DFT results

Compound  System  Functional  Remark  Et − Ev (+1/0), 4H-SiC [eV]
interstitial H near the interface of SiO2 on the polar faces of 4H-SiC  1.6 Å into the amorphous SiO2 from interface 1, the Si face, (0001), of 4H-SiC against SiO2, bonded to 1 O at charge +1, bonded to 1 Si at charge -1  TASK  one site in one model; one charge is only metastable; the H stays a proton, with its electrons on the stack's own atoms; the same calculation in HSE06 missed its lab check  3.05